According to ωB97M-V/SMD//B3LYP-D4, the reaction of NH3 with Si(OH)2F–OSi(OH)3 (model compound for SiO2) that cleaves the Si–O linkage in aqueous solution (with 3 extra explicit water molecules and 1 M etchant, via an associative route) (remark: this method missed its lab check) has a relative Gibbs energy of the pre-reactive complex (25 °C, separated reactants as zero) of 3.4 kJ/mol, a ΔG_TS1 relative to the sum of the isolated reactants (Si–N bond making, T = 25 °C) of 32.0 kJ/mol, a Gibbs free energy of the first intermediate (adduct) relative to the separated reactants at 25 °C of 14.8 kJ/mol, a ΔG_TS2 relative to the free reactants (Si-O bond forming, T = 25 °C) of 57.3 kJ/mol, a Gibbs free energy change from the separated reactants to the second intermediate, an adduct, at 25 °C of 48.2 kJ/mol and a ΔG(TS3, 3 H transfers) vs. separated reactants at 25 °C of 84.4 kJ/mol.
According to ωB97M-V/SMD//B3LYP-D4, the H3PO4-promoted hydrolytic cleavage of the Si(NH2)2-NH bond (Si–N) in cyclic Si(NH2)2NH(SiH2NH) (a cluster model for silicon nitride) in water (with 3 extra explicit water molecules and 1 M etchant, via an associative route) (remark: this method missed its lab check) has a relative Gibbs energy of the pre-reactive complex (25 °C, separated reactants as zero) of 6.1 kJ/mol, a ΔG_TS1 relative to the sum of the isolated reactants (Si–O bond making, T = 25 °C) of 11.4 kJ/mol, a Gibbs free energy of the first intermediate (adduct) relative to the separated reactants at 25 °C of -29.0 kJ/mol, a ΔG(TS2, 2 H transfers) vs. separated reactants at 25 °C of -24.8 kJ/mol, a Gibbs free energy change from the separated reactants to the second intermediate, an adduct, at 25 °C of -83.6 kJ/mol and a ΔG(TS3, 2 H transfers) vs. separated reactants at 25 °C of -51.8 kJ/mol.
According to ωB97M-V/SMD//B3LYP-D4, the breaking of the silicon-hydrogen bond in Si(GeH3)2(SiH3)-H (a molecular model of SiGe) by the F⁻ ion in water (with 3 extra explicit water molecules and 1 M etchant, via an associative route) (remark: this method missed its lab check) has a relative Gibbs energy of the pre-reactive complex (25 °C, separated reactants as zero) of 36.0 kJ/mol, a ΔG_TS1 relative to the sum of the isolated reactants (Si–F bond making, T = 25 °C) of 55.1 kJ/mol, a free energy of the adduct intermediate relative to the isolated reactants at 25 °C of 50.0 kJ/mol, a free energy of the second transition state (Si–H bond breaking and hydrogen transfer) with respect to the isolated reactants at 25 °C of 130.0 kJ/mol and a Gibbs free energy of the product complex relative to the separated reactants at 25 °C of -6.5 kJ/mol.
According to LC-ωPBE-D3(BJ)/SMD//B3LYP-D4, the aqueous wet-etch step in which water, with help from H2SO4, breaks the Si-O bond of the low-k OSG model Si(OSiH3)2(CH3)-OSiH3 (3 additional explicit water molecules, 1 M preassociated etchant, associative pathway) (remark: this method missed its lab check) has a relative Gibbs energy of the pre-reactive complex (25 °C, separated reactants as zero) of 25.9 kJ/mol, a free energy of the adduct intermediate relative to the isolated reactants at 25 °C of 80.8 kJ/mol, a Gibbs free energy of TS2 (Si–O bond cleavage with H transfer) relative to the separated reactants at 25 °C of 82.8 kJ/mol and a Gibbs free energy of the product complex relative to the separated reactants at 25 °C of 38.6 kJ/mol.
At the ωB97M-V/C-PCM//B3LYP-D4 level, the Ta-O hydrolysis step in acidic wet etching of Ta2O5 (modeled by the TaO(OH)2-OTaO(OH)2 cluster) with aqueous H3O⁺ (hydrolysis reaction, 6 additional explicit waters, etchant concentration 1 mol/L) (remark: this method missed its lab check; includes the metal's uptake of water; the metal may hold too few waters; forms with a further bridge, which can be much lower, were left out) shows a relative Gibbs energy of the pre-reactive complex (25 °C, separated reactants as zero) of -160.5 kJ/mol, a Gibbs free energy of activation for Ta–O bond cleavage at 25 °C relative to the separated reactants of -29.6 kJ/mol and a Gibbs free energy of the product complex relative to the separated reactants at 25 °C of -86.7 kJ/mol.
According to r2SCAN-D4/SMD//B3LYP-D4, In–N bond cleavage in In(OH)F(H2O)-NHIn(OH)2(H2O) (a cluster model of InN) by HF2⁻ in aqueous solution (3 additional explicit H₂O, etchant at 1 mol L⁻¹, path starting with binding of the new group at the metal center) (remark: this method missed its lab check; includes the metal's uptake of water; the metal may hold too few waters; forms with a further bridge, which can be much lower, were left out) has a relative Gibbs energy of the pre-reactive complex (25 °C, separated reactants as zero) of -60.4 kJ/mol, a ΔG_TS1 relative to the sum of the isolated reactants (In–F bond making, T = 25 °C) of -37.0 kJ/mol, a free energy of intermediate 1 (bond not yet cleaved, new ligand other than water bound to the metal) at 25 °C with respect to the separated reactants of -81.2 kJ/mol, a ΔG_TS2 relative to the free reactants (In-F bond forming, T = 25 °C) of -49.2 kJ/mol, a second-intermediate free energy referenced to the free reactants (bond not yet broken, entering group other than water bonded to the metal, 25 °C) of -87.3 kJ/mol and a ΔG(TS3, In–N cleavage) vs. separated reactants at 25 °C of -17.2 kJ/mol.
At the PBE0-D3(BJ)/SMD//B3LYP-D4 level, the aqueous oxidation of the Si-Si bond of SiH2(OH)-Si(SiH3)(GeH3)2 (a cluster model of SiGe) by HO2⁻ (with 3 extra water molecules treated explicitly, 1 mol L⁻¹ etchant, oxidation via a multistep mechanism) (remark: this method missed its lab check) shows a relative Gibbs energy of the pre-reactive complex (25 °C, separated reactants as zero) of -10.8 kJ/mol, a ΔG_TS1 relative to the sum of the isolated reactants (Si–O bond making, T = 25 °C) of 25.4 kJ/mol, a free energy of the adduct intermediate relative to the isolated reactants at 25 °C of 4.8 kJ/mol, a Gibbs energy at 25 °C of the second activated complex (formation of Si–O, scission of Si–Si and O–O, transfer of hydrogen) taking the separated reactants as zero of 17.6 kJ/mol and a Gibbs free energy of the product complex relative to the separated reactants at 25 °C of -490.6 kJ/mol.
At the r2SCAN-D4/SMD//B3LYP-D4 level, the aqueous cleavage of the Al-O bond of [C2H8AlO8]⁺ (SMILES O=C1[O][Al+:1](<-[OH2])(<-[OH2])(<-[OH2])(<-[OH2:2])[O]C1=O, between its mapped atoms) by water (+3 explicit H2O, pure H2O, H2O exchange) (remark: this method missed its lab check) shows a relative Gibbs energy of the pre-reactive complex (25 °C, separated reactants as zero) of -26.0 kJ/mol, a Gibbs free energy of activation for Al–O bond cleavage at 25 °C relative to the separated reactants of 10.2 kJ/mol and a Gibbs free energy of the product complex relative to the separated reactants at 25 °C of -29.6 kJ/mol.